Computed values

According to DFT-PBE, a (11-20)-oriented surface of AlAsGa₂P₂ in #156 (3.9 Å film) has an electron affinity of 3.69 eV.
At the DFT-PBE level, a neutral Ga vacancy (site 2 of 2) in defect chalcopyrite CdGa2S4 in I-4 (35-atom cell) shows a mean outward shift of the defect site's first shell of neighbours of 0.008 Å and a largest shift of a host atom of 0.108 Å.